Computed values

According to r2SCAN molecular dynamics, the recoil ejection of MoS from the surface of pristine Mo(110) after an uptake of 4.8 S atoms nm⁻² (kick along the outward normal to the group MoS as a whole with ligands that it shared with its neighbours, which has 10 Mo-Mo, 1 Mo-S and 2 S-Mo bonds to the surface and whose Mo lies 1.74 Å below the highest atom, 0.84 nm² cell at 0 K, one trajectory after a recoil of 11.47 eV) has a MoS height at 13.99 fs relative to its initial position of 0.560 angstrom, a MoS height at 27.81 fs relative to its initial position of 1.06 angstrom, a MoS height at 42.6 fs relative to its initial position of 1.54 angstrom, a MoS height at 59.45 fs relative to its initial position of 2.02 angstrom, a MoS height at 79.73 fs relative to its initial position of 2.53 angstrom and a MoS height at 105.84 fs relative to its initial position of 3.08 angstrom.